According to HSE06 on r²SCAN geometries, an O atom (neighbours Zn at 1.93 Å (which has 3 O), Zn at 1.96 Å (4 O), Zn at 1.98 Å (4 O), In at 2.25 Å (6 O); 2.52 Å from the defect) at interstitial H (charge -1; as H on metal; nearest metals Zn at 1.9 Å, In at 1.9 Å, Zn at 1.9 Å, Zn at 3.2 Å and Zn at 3.2 Å) in amorphous In-Zn mixed oxide with a molar In-to-Zn ratio of 1:2 (remark: such values missed their lab check; a learned potential made the glass; usually not the lowest form at this charge; includes a lasting rearrangement of the glass) has a ¹⁷O quadrupole coupling C_Q (eQV_zz/h) of -1.55 MHz and an EFG tensor asymmetry of 0.34.
According to HSE06 on r²SCAN geometries, an O atom (bonded to 3 In and 1 Zn; 3.02 Å from the defect) at an O vacancy holding one H (charge +1; as H on metal; the missing O was bonded to 2 In and 2 Ga; nearest metals Ga at 1.9 Å, In at 2.3 Å, Ga at 2.5 Å, In at 2.8 Å and Ga at 3.6 Å) in a-In–Ga–Zn–O with cation ratio In:Ga:Zn = 2:3:1 (remark: such values missed their lab check; a learned potential made the glass) has a ¹⁷O quadrupole coupling C_Q (eQV_zz/h) of -2.91 MHz.
At the r²SCAN level, an O atom (bonded to 1 In and 2 Ga; 3.39 Å from the defect) (the higher in coupling of 2 such) at interstitial H (charge -1; as a hydroxyl; nearest metals Ga at 2.6 Å, Ga at 2.6 Å, Ga at 2.7 Å, Ga at 2.8 Å and Ga at 3.0 Å) in amorphous In-Ga mixed oxide with a molar In-to-Ga ratio of 1:5 (remark: such values missed their lab check; a learned potential made the glass; metals trap two of the electrons, and in HSE06 such forms are almost never as stable as charge +1; includes a lasting rearrangement of the glass) shows a ¹⁷O quadrupole coupling C_Q (eQV_zz/h) of 4.40 MHz and an EFG tensor asymmetry of 0.79.
At the LAK on r²SCAN geometries level, an O atom (bonded to 2 Ga and 2 Zn; 3.06 Å from the defect) at an O vacancy holding two H (charge 0; as two H on metals; the missing O was bonded to 2 Ga and 1 Zn; nearest metals Ga at 1.8 Å, Zn at 2.0 Å, Zn at 3.0 Å, Zn at 3.1 Å and Ga at 3.2 Å) in amorphous Ga-Zn mixed oxide with a molar Ga-to-Zn ratio of 1:1 (remark: such values missed their lab check; a learned potential made the glass; includes a lasting rearrangement of the glass) shows a ¹⁷O quadrupole coupling C_Q (eQV_zz/h) of 2.54 MHz.
According to r²SCAN, an O atom (bonded to 1 In and 2 Ga; 2.88 Å from the defect) at an O vacancy (charge +2; the missing O was bonded to 1 In and 2 Ga; nearest metals Ga at 1.8 Å, In at 1.9 Å, Ga at 2.9 Å, Ga at 3.2 Å and In at 3.7 Å) in amorphous In-Ga mixed oxide with a molar In-to-Ga ratio of 1:1 (remark: such values missed their lab check; a learned potential made the glass) has a ¹⁷O quadrupole coupling C_Q (eQV_zz/h) of 5.57 MHz and an EFG tensor asymmetry of 0.20.
According to r²SCAN, an O atom (bonded to 1 In, 1 Ga and 2 Zn; 3.01 Å from the defect) at interstitial H (charge +1; as a hydroxyl; nearest metals In at 2.4 Å, Zn at 2.4 Å, Zn at 2.5 Å, Zn at 2.6 Å and Zn at 2.7 Å) in amorphous In-Ga-Zn oxide (In:Ga:Zn = 2:1:3) (remark: such values missed their lab check; a learned potential made the glass) has a ¹⁷O quadrupole coupling C_Q (eQV_zz/h) of 2.33 MHz and an EFG tensor asymmetry of 0.05.
At the r²SCAN level, an O atom (neighbours Ga at 1.84 Å (which has 4 O), Zn at 1.89 Å (4 O), Ga at 1.90 Å (4 O); 2.04 Å from the defect) at an O vacancy (charge +2; the missing O was bonded to 1 Ga and 2 Zn; nearest metals Zn at 1.9 Å, Ga at 2.2 Å, Zn at 2.6 Å, Ga at 3.2 Å and Ga at 3.9 Å) in amorphous Ga-Zn mixed oxide with a molar Ga-to-Zn ratio of 1:2 (remark: such values missed their lab check; a learned potential made the glass; includes a lasting rearrangement of the glass) shows a ¹⁷O quadrupole coupling C_Q (eQV_zz/h) of 5.84 MHz and an EFG tensor asymmetry of 0.77.
At the r²SCAN level, an O atom (bonded to 4 Zn; 3.11 Å from the defect) at an O vacancy holding one H (charge -1; as H on metal; the missing O was bonded to 1 Ga and 2 Zn; nearest metals Ga at 1.8 Å, Zn at 1.9 Å, Zn at 2.5 Å, Ga at 2.9 Å and Zn at 3.4 Å) in a-In–Ga–Zn–O with cation ratio In:Ga:Zn = 1:3:6 (remark: such values missed their lab check; a learned potential made the glass; it may ionize in a larger cell; metals trap two of the electrons, and in HSE06 such forms are almost never as stable as charge +1) shows a ¹⁷O quadrupole coupling C_Q (eQV_zz/h) of -2.36 MHz and an EFG tensor asymmetry of 0.13.
According to HSE06 on r²SCAN geometries, an O atom (bonded to 1 In, 1 Ga and 1 Zn; 3.07 Å from the defect) at an O vacancy with one H 2.7 Å away (charge -1; as H on metal; the missing O was bonded to 1 In and 3 Zn; the metals nearest to the vacant site are In at 1.4 Å, Zn at 2.2 Å, Zn at 2.4 Å, Zn at 3.0 Å and In at 3.2 Å) in InGaZnO<sub>4</sub> in the amorphous phase (remark: such values missed their lab check; a learned potential made the glass; metals trap two of the electrons, and in HSE06 such forms are almost never as stable as charge +1; includes a lasting rearrangement of the glass) has a ¹⁷O quadrupole coupling C_Q (eQV_zz/h) of 6.18 MHz.
At the LAK on r²SCAN geometries level, an O atom (bonded to 1 In and 2 Zn; to 1 In and 3 Zn without the defect; 2.39 Å from the defect) at an O vacancy holding two H (charge +2; as one H on metal and a hydroxyl; the missing O was bonded to 1 In and 2 Zn; nearest metals Zn at 1.7 Å, In at 2.1 Å, Zn at 2.5 Å, In at 3.4 Å and In at 3.5 Å) in amorphous In-Zn mixed oxide with a molar In-to-Zn ratio of 2:1 (remark: such values missed their lab check; a learned potential made the glass) shows a ¹⁷O quadrupole coupling C_Q (eQV_zz/h) of 3.39 MHz.
At the r²SCAN level, an O atom (neighbours Ga at 1.83 Å (which has 4 O), In at 2.06 Å (5 O), In at 2.25 Å (6 O); H at 2.07 Å; 2.07 Å from the defect) at an O vacancy holding one H (charge -1; as H on metal; the missing O was bonded to 2 In and 2 Ga; nearest metals Ga at 1.6 Å, Ga at 1.7 Å, In at 2.5 Å, In at 2.9 Å and In at 3.5 Å) in a-In–Ga–Zn–O with cation ratio In:Ga:Zn = 3:2:1 (remark: such values missed their lab check; a learned potential made the glass; metals trap two of the electrons, and in HSE06 such forms are almost never as stable as charge +1; includes a lasting rearrangement of the glass) shows a ¹⁷O quadrupole coupling C_Q (eQV_zz/h) of 6.78 MHz and an EFG tensor asymmetry of 0.24.
At the LAK on r²SCAN geometries level, an O atom (bonded to 2 In and 1 Ga at 1.85 to 2.21 Å) in amorphous In-Ga mixed oxide with a molar In-to-Ga ratio of 1:2 (non-defective cell, melt-quench realization 6) (remark: such values missed their lab check; a learned potential made the glass; the sign means little, as η is near 1) shows a ¹⁷O quadrupole coupling C_Q (eQV_zz/h) of 5.37 MHz.